{"formula": "Th5N4H8", "sg": "P-1", "xc": "r²SCAN", "shear modulus G [GPa]": 58, "elastic modulus [GPa]": 149}
{"formula": "Cu9Au2Ge", "sg": "P4/mmm", "xc": "r²SCAN", "crystallographic density D_x [g/cc]": 11.21, "signed distance to the hull of all other phases (positive above) [meV/atom]": 16, "cohesive energy [eV/atom]": 3.83, "N(E_F) [per eV per atom]": 0.30}
{"formula": "LaWO4Cl", "sg": "P21/c", "xc": "r²SCAN", "bulk modulus K [GPa]": 75}
{"formula": "SnZr2O5", "sg": "P2_1/c", "xc": "r²SCAN", "magnetic moment [μB/atom]": 0.00}